Simulation summary

Formula; Space group; Method; Remark; Volume [Å3/atom]
cubic Mn3Ge; #221; r²SCAN; doubtful; 14